Calculated properties

Laves phase U2Fe3Ge [P63/mmc]
functional: r2SCAN
EFG tensor eigenvalue Vzz for Fe: -1.68 ×10²¹ V/m²
EFG asymmetry (Fe): 0.28
EFG tensor eigenvalue Vzz for Ge: 0.61 ×10²¹ V/m²
EFG asymmetry (Ge): 0.00
Ge quadrupolar coupling magnitude: 2.88 MHz
highest Ge NQR frequency: 0.480 MHz

ordered Ga0.6Al0.4 [P-1, No. 2]
functional: r2SCAN
optical absorption per unit volume of a small spherical particle in water between 400 and 700 nm: 1.9 μm²/μm³
optical absorption per unit volume of a small spherical particle in water between 700 and 1350 nm: 0.57 μm²/μm³